Calculated properties

Cl$_3$I$_3$Sb$_2$ in P31m, 2D sheet, 1 layer by PBE+D3(BJ) (remark: doubtful) -> ionisation energy 6.94 eV